Simulation summary

crystal & space group & method & remark & result \\
\hline
C₈H₆ClN₃O₂S₄ & P1̄, No. 2 & r2SCAN+rVV10 & - & elastic constant C45 -2.6 GPa; elastic constant C46 0.8 GPa; elastic constant C56 -2.6 GPa \\
strontium cobaltite (SrCoO₃) & Cmc2₁, No. 36 & r2SCAN+U & - & elastic constant C44 72.5 GPa; elastic constant C55 84.3 GPa; elastic constant C66 87.9 GPa \\
Y₃ZnAl & Cmcm, No. 63 & r²SCAN & - & elastic constant C44 56.8 GPa; elastic constant C55 29.1 GPa; elastic constant C66 56.9 GPa \\
Ni₂FeRhO₆ & R3, No. 146 & r2SCAN+U & - & elastic constant C11 321 GPa; elastic constant C12 153 GPa; elastic constant C13 144 GPa; elastic constant C33 292 GPa; elastic constant C44 89.9 GPa; elastic constant C14 4.1 GPa \\
NbVF₆ & P1̄, No. 2 & r2SCAN+U & - & elastic constant C45 -1.8 GPa; elastic constant C46 -1.8 GPa; elastic constant C56 -23.7 GPa \\
Sc4NiZnGa2 & R-3m & r²SCAN & - & elastic constant C11 170 GPa; elastic constant C12 62.4 GPa; elastic constant C13 44.5 GPa; elastic constant C33 191 GPa; elastic constant C44 43.6 GPa; elastic constant C14 -16.6 GPa \\
Ca₂CoSbO₆ & P2₁/m, No. 11 & r2SCAN+U & - & elastic constant C46 0.6 GPa \\
SrAu₈Al₄ & I4/mmm, No. 139 & r²SCAN & - & elastic constant C11 174 GPa; elastic constant C12 96.2 GPa; elastic constant C13 79.1 GPa; elastic constant C33 147 GPa; elastic constant C44 8.2 GPa; elastic constant C66 38.1 GPa \\
Hf2Ru3Sb2 & R3m & r²SCAN & - & elastic constant C11 322 GPa; elastic constant C12 126 GPa; elastic constant C13 124 GPa; elastic constant C33 300 GPa; elastic constant C44 91.7 GPa; elastic constant C14 4.5 GPa \\
Ca₂CuIrO₆ & P2₁/c, No. 14 & r²SCAN & elastically unstable & elastic constant C46 -6.8 GPa \\
MoGa & P4/nmm, No. 129 & r²SCAN & - & elastic constant C11 294 GPa; elastic constant C12 109 GPa; elastic constant C13 138 GPa; elastic constant C33 282 GPa; elastic constant C44 109 GPa; elastic constant C66 113 GPa \\
HfNbTe₄ & P3̄m1, No. 164 & r2SCAN+rVV10 & - & elastic constant C11 85.8 GPa; elastic constant C12 13.5 GPa; elastic constant C13 12.7 GPa; elastic constant C33 37.9 GPa; elastic constant C44 16.4 GPa; elastic constant C14 -5.8 GPa \\